First-principles data

LDA + Landauer transport run on Co at the symmetric tilt GB in hcp Ru with boundary plane (10-11) and tilt axis [1-210], substituting for Ru, 7.6 solute atoms per nm² (remark: the same calculation in r2SCAN missed its lab check on pure metals' clean boundaries; the functionals differ widely on the added resistance; what a magnetic solute adds depends strongly on the functional; the functionals differ on the solute's moment; may not be converged; its magnetic state is unsure) finished: RA of the spin-up channel alone = 0.616 fΩ m², spin-down RA product = 0.616 fΩ m²
LDA + Landauer transport run on Σ11 (113)[1-10] symmetric tilt grain boundary of CaF2-structured CoSi2 with substitutional Mn on Si sites, 2.13 solute atoms per nm² (remark: the same calculation in r2SCAN missed its lab check on pure metals' clean boundaries; what a magnetic solute adds depends strongly on the functional; may not be converged) finished: RA of the spin-up channel alone = 2.59 fΩ m², spin-down RA product = 3.40 fΩ m²
LDA + Landauer transport run on the B20 CoSi(001) / 7 atomic planes of N-terminated rock-salt TiN(111) / B20 CoSi(001) junction, listed from the bottom up, matched at 5:12:5 surface cells, strained by up to 2.4%, each crystal's close-packed rows turned from the last one's by 7° then 7° (remark: the same calculation in r2SCAN missed its lab check on sharp joins of pure metals; an idealized interface; may not be converged; sensitive to the cell, as the crystal has few channels; its magnetic state is unsure) finished: RA of the spin-up channel alone = 63.2 fΩ m², spin-down RA product = 63.1 fΩ m²
PBEsol + Landauer transport run on Mn at the Σ11 (113)[1-10] STGB in fcc Rh, substituting for Rh, 1.19 solute atoms per nm² (remark: the same calculation in r2SCAN missed its lab check on pure metals' clean boundaries; what a magnetic solute adds depends strongly on the functional; may not be converged) finished: RA of the spin-up channel alone = 0.430 fΩ m², spin-down RA product = 0.490 fΩ m²
PBEsol + Landauer transport run on fcc iridium(111) electrodes sandwiching roughly 10 Å of melt-quenched Ti2ON, the lowest in energy of 3 small samples, listed from the bottom up, close-packed rows parallel, the two leads aligned (remark: the same calculation in r2SCAN missed its lab check on sharp joins of pure metals; a learned potential made the glass; its magnetic state is unsure) finished: RA of the spin-up channel alone = 10.2 fΩ m², spin-down RA product = 10.2 fΩ m²
r2SCAN + Landauer transport run on Mn substituting for Sc at the Σ5 (310)[001] symmetric tilt grain boundary in L12 Al3Sc, 0.95 solute atoms per nm² (remark: this method missed its lab check on pure metals' clean boundaries; what a magnetic solute adds depends strongly on the functional; may not be converged) finished: RA of the spin-up channel alone = 4.09 fΩ m², spin-down RA product = 3.70 fΩ m²
PBEsol + Landauer transport run on Ru at the Σ5 (001) twist grain boundary in fcc Cu, substituting for Cu, 3.13 solute atoms per nm² (remark: the same calculation in r2SCAN missed its lab check on pure metals' clean boundaries; what a magnetic solute adds depends strongly on the functional; the functionals differ on the solute's moment; may not be converged; its magnetic state is unsure) finished: RA of the spin-up channel alone = 1.23 fΩ m², spin-down RA product = 1.23 fΩ m²
LDA + Landauer transport run on Σ3 (112) symmetric tilt grain boundary about the [1-10] axis in CsCl-type RuAl, with Co substituting for Ru, 2.29 solute atoms per nm² (remark: the same calculation in r2SCAN missed its lab check on pure metals' clean boundaries; what a magnetic solute adds depends strongly on the functional; the functionals differ on the solute's moment; may not be converged) finished: RA of the spin-up channel alone = 1.68 fΩ m², spin-down RA product = 1.37 fΩ m²
r2SCAN + Landauer transport run on Mn substituting for Al at the Σ3 (111)[1-10] symmetric tilt grain boundary in CsCl-type NiAl, 7.04 solute atoms per nm² (remark: this method missed its lab check on pure metals' clean boundaries; what a magnetic solute adds depends strongly on the functional; may not be converged) finished: RA of the spin-up channel alone = 1.65 fΩ m², spin-down RA product = 4.54 fΩ m²
r2SCAN + Landauer transport run on bcc Mo(110) / 29 O atoms per nm² / hcp Ru(0001) junction, listed from the bottom up, matched at 14:15 surface cells, strained by up to 1.4%, each crystal's close-packed rows turned from the last one's by 11° (remark: this method missed its lab check on sharp joins of pure metals; an idealized interface; a lower structure may exist) finished: RA of the spin-up channel alone = 34.6 fΩ m², spin-down RA product = 32.3 fΩ m²
LDA + Landauer transport run on D022 Al3Nb(112) / 7.3 O atoms per nm² / D022 Al3Nb(112) junction, listed from the bottom up, close-packed rows parallel, the two leads aligned (remark: the same calculation in r2SCAN missed its lab check on sharp joins of pure metals; an idealized interface; sensitive to the cell, as the crystal has few channels; its magnetic state is unsure) finished: RA of the spin-up channel alone = 22.2 fΩ m², spin-down RA product = 22.2 fΩ m²
PBEsol + Landauer transport run on junction of 2 hcp Ti(0001) monolayers sandwiched between bcc W(110) electrodes, listed from the bottom up, matched at 15:14:15 surface cells, strained by up to 1.3%, close-packed rows parallel (remark: the same calculation in r2SCAN missed its lab check on sharp joins of pure metals; an idealized interface; a layer is distorted or partly rebuilt; its magnetic state is unsure) finished: RA of the spin-up channel alone = 3.78 fΩ m², spin-down RA product = 3.78 fΩ m²
LDA + Landauer transport run on the bcc Mo(110) / about 7 Å of melt-quenched MoO2 / bcc W(110) junction, the lowest in energy of 3 small samples, listed from the bottom up, strained by up to 0.3%, close-packed rows parallel (remark: the same calculation in r2SCAN missed its lab check on sharp joins of pure metals; a learned potential made the glass; the film has reacted with the leads; its magnetic state is unsure) finished: RA of the spin-up channel alone = 11.4 fΩ m², spin-down RA product = 11.5 fΩ m²
LDA + Landauer transport run on Σ13 (31-40)[0001] symmetric tilt grain boundary in hcp Ti (remark: the same calculation in r2SCAN missed its lab check; a lower structure may exist; its magnetic state is unsure) finished: RA of the spin-up channel alone = 4.25 fΩ m², spin-down RA product = 4.25 fΩ m²
r2SCAN + Landauer transport run on the hcp Ru(0001) / about 10 Å of melt-quenched Ti2ON / hcp Ru(0001) junction, the lowest in energy of 3 small samples, listed from the bottom up, close-packed rows parallel (remark: this method missed its lab check on sharp joins of pure metals; a learned potential made the glass; the film is partly ordered) finished: RA of the spin-up channel alone = 11.6 fΩ m², spin-down RA product = 13.4 fΩ m²
LDA + Landauer transport run on Σ11 (113) twin boundary in B20 CoSi (remark: the same calculation in r2SCAN missed its lab check on pure metals' clean boundaries; sensitive to the cell, as the crystal has few channels; its magnetic state is unsure) finished: RA of the spin-up channel alone = 65.6 fΩ m², spin-down RA product = 65.6 fΩ m²